| crystal | symmetry | case | theory | remark | result |
|---|---|---|---|---|---|
| Si(OH)3-PH2 + H2O, Si-P bond cleavage in aqueous solution (cluster model of phosphorus-doped silicon) | - | 3 additional explicit water molecules, pure water, associative mechanism | ωB97M-V/C-PCM//B3LYP-D4 | this method missed its lab check | relative Gibbs energy of the pre-reactive complex (25 °C, separated reactants as zero) 12.3 kJ mol⁻¹; G(TS1) − G(separated reactants) for Si–O formation at 25 °C 54.7 kJ mol⁻¹; Gibbs free energy of the first intermediate (adduct) relative to the separated reactants at 25 °C 53.0 kJ mol⁻¹; Gibbs energy of the Si–P cleavage/H-transfer transition state TS2 at 25 °C relative to the reactants at infinite separation 93.7 kJ mol⁻¹; G_rel of intermediate 2 after bond scission and attachment of a new group to the center (25 °C, reference: separated reactants) 66.1 kJ mol⁻¹; free energy of the third activated complex (H transfer) relative to the sum of the individual reactant free energies at 25 °C 76.7 kJ mol⁻¹ |
| the reaction Ni(CH3N(CH3)CH2CHN(CH3)CH3)Cl2* → NiCl2* + CH3N(CH3)CH2CHN(CH3)CH3* on Ni-terminated δ-Ni2Si(100) (axes b < a < c) | - | - | r²SCAN+rVV10//rev-vdW-DF2 | the same calculation in rev-vdW-DF2 missed its lab check | activation energy from the adsorbed reactant 0.17 eV |
| interstitial H near the interface of SiO2 on Si0.5Ge0.5(001) strained to Si | - | 1.1 Å into the amorphous SiO2 from interface 2, bonded to 2 Si at charge +1, bonded to 1 Si at charge -1 | TASK | one site in one model; one charge is only metastable; its rebonding leaves an atom further out short of a bond; its depth differs with its charge; the same calculation in HSE06 missed its lab check | ε(+1/0) − E_VBM, Si0.5Ge0.5 -0.06 eV |
| wurtzite GaN | - | Li–F complex (Li_Ga–F_i), N↑ − N↓ equivalent to 1 μB at q = 0 and 0 μB at q = -1 | HSE06 | the same atoms are lower as another defect; such values missed their lab check | lattice relaxation energy in charge state 0, starting from the relaxed structure of charge state -1 0.66 eV; Huang-Rhys parameter for charge state 0, from the relaxed geometry of charge state -1 17; effective vibrational quantum ħΩ at charge 0 along the generalized coordinate Q between charge states 0 and -1 33 meV; lattice relaxation energy in charge state -1, starting from the relaxed structure of charge state 0 0.79 eV; Huang-Rhys parameter for charge state -1, from the relaxed geometry of charge state 0 18; effective vibrational quantum ħΩ at charge -1 along the generalized coordinate Q between charge states 0 and -1 39 meV |
| clean CoSi2(111) surface with Si–Co–Si trilayer termination | - | N atom (bonded to 2 N, and to Co of the surface) of intact adsorbed benzotriazole, coverage = 0.91/nm2 | PBEsol ΔSCF on r²SCAN+rVV10 geometries | not checked against measurements | core-level N 1s binding-energy shift (relative to N bonded to 2 N in gaseous benzotriazole, after adding the adsorbate-free surface's work function) -0.31 eV |
| ZnTe | F-43m | C on Te's site, charge -2, no free-carrier scattering | r²SCAN + T-matrix and Boltzmann transport | this method missed its lab check on dopants that give free carriers; the defect's scattering is probably a little low | lattice thermal conductivity κL (300 K, 1e17 defects/cm³) 18.1 W/(m K); lattice thermal conductivity κL (300 K, 1e18 defects/cm³) 17.9 W/(m K); κL at 300 K with 1 × 10¹⁹ defects/cm³ 16.9 W/(m K); κ_latt(300 K) at a defect concentration of 1×10²⁰ cm⁻³ 11.9 W/(m K); κ_lat(300 K) at a defect concentration of 1×10²¹ cm⁻³ 4.67 W/(m K) |
| gaseous GeMe2(iPr) | - | name: isopropyldimethylgermanium | G0W0@ωB97X-D3(BJ)//ωB97X-D3(BJ) | not checked against measurements | negative of the energy of occupied level 7 relative to vacuum, counted from the highest, degenerate levels grouped 12.2 eV; negative of the energy of occupied level 8 relative to vacuum, counted from the highest, degenerate levels grouped 13.6 eV; negative of the energy of occupied level 9 relative to vacuum, counted from the highest, degenerate levels grouped 13.9 eV; negative of the energy of occupied level 10 relative to vacuum, counted from the highest, degenerate levels grouped 14.2 eV; negative of the energy of occupied level 11 relative to vacuum, counted from the highest, degenerate levels grouped 14.6 eV; negative of the energy of occupied level 12 relative to vacuum, counted from the highest, degenerate levels grouped 15.3 eV |
| β-Ga2O3 | C2/m | Zr–vacancy complex (Zr_Ga–V_Ga), Ga sites with 4 O at avg. 1.84 Å and 6 O at avg. 2.00 Å, spin moment 1 μB for charge -1 and 0 μB for charge -2, metastable state at charges -1 and -2 | DD-r²SCAN | one charge is never the lowest (negative U) | ΔQ (-1/-2) 2.44 amu^½ Å; largest single-atom relaxation between charge states -1 and -2 0.18 Å |
| alpha-Al2O3 | R-3c | Pt on Al's site, charge -3, Pt relaxed off the site, no free-carrier scattering, 1e20 defects/cm³ | PBEsol (partly with r²SCAN force constants) + T-matrix and Boltzmann transport | the same calculation in r2SCAN missed its lab check on dopants that give free carriers; the defect's scattering is probably a little low; may not be converged in the phonon mesh | lattice thermal conductivity perpendicular to the c axis at 300 K 18.4 W/(m K); c-axis lattice thermal conductivity κL at 300 K 19.0 W/(m K) |
| hydrogen interstitial defect in amorphous In-Sn-Zn oxide of metal composition In:Sn:Zn = 3:1:2 | - | averaged over samples | HSE06 | a learned potential made the glass; not checked against measurements; the RPA puts such levels lower in energy | (+1/-1) CTL below the CBM (minimum-energy site for each charge, hydridic H only at -1) -1.22 eV |
| bare Ge(100), with buckled dimers (p(2×2)) | - | band of the rock of CH3 bonded to N (mixed with the antisymmetric N-C stretch of CH3 bonded to N; the 4th highest in wavenumber of 4 such; one mode per cell) at the reacting site after the step SiMe3(NMe2) → SiMe3* + NMe2*, 1.3 nm² cell | r²SCAN+rVV10 | the product may have lower forms | ω_harm 1066 cm⁻¹; harmonic wavenumber after deuteration (H → D) 828 cm⁻¹ |
| m-HfO2 | - | N–N complex (N_O–N_O), at O sites with 3 Hf neighbors (average 2.08 Å) and 3 Hf neighbors (average 2.08 Å), spin moment 1 μB in the +3 charge state and 2 μB in the +2 charge state, with the +2 charge state in a metastable structure | r²SCAN | it has rearranged away from the named sites; the host also self-traps holes; such energies were too low in their lab check | Eem for hole capture at q = +2 (vertical, if radiative) 0.24 eV; vertical absorption energy for exciting a valence band electron to the defect at charge +3 2.89 eV |
| atomic Si on the stepped Mo(321) surface | - | 1.8 Si/nm², most stable site | rev-vdW-DF2 | this method missed its lab check on pure metals | E_ads of Si vs. bulk Si, negative if exothermic -1.56 eV |
| Mn_Al at the 180° (11-20) domain wall in wurtzite AlN | - | armchair inversion domain wall, charge state q = -1, areal defect density 1/(107 Å²), flat-wall motion | HSE06 on r²SCAN+rVV10 geometries | not checked against measurements; uncorrected for its images' field, which can attract the wall | barrier to the wall stepping through the defect in the more favourable direction 1.930 eV; Eb (wall step through the defect, harder direction) 1.930 eV; maximum cumulative energy rise as the domain wall passes the defect, easier direction 2.123 eV; overall energy barrier for the domain wall to pass the defect, harder direction 2.123 eV |
| [Zn(C10H8N2)(H2O)4]²⁺ in aqueous solution | - | octahedral, singlet, ligand bound by 2 ring N; ligand, in any protonation state: 2,2′-bipyridine | ωB97M-V/SMD//B3LYP-D4 with no outer waters | - | highest occupied molecular orbital (HOMO) energy -9.294 eV; lowest unoccupied molecular orbital (LUMO) energy (state may be diffuse) -0.314 eV; solvation free energy (continuum model) -767.3 kJ mol⁻¹; dipole moment about the center of mass 12.32 D |
| V-doped Ge (Fd-3m, 3.12 at.% substitutional V, 1.4×10²¹ cm⁻³) | - | periodically doped with neutral impurities, r2SCAN cell parameters from before doping, excluding SOC, CB edge read at the L point | HSE06 on r²SCAN geometries | not checked against measurements | minority-channel V d-level centroid in the conduction band, E − E_VBM 2.34 eV; bottom of the minority-spin V d level in the conduction band above the valence band edge 2.34 eV; highest energy of the minority-spin V d-like states in the conduction band above the top of the valence band 2.34 eV; fractional occupation of the conduction-band V d level in the minority spin channel 0.0 %; localisation on V of the minority-spin V d level resonant in the conduction band 42 % |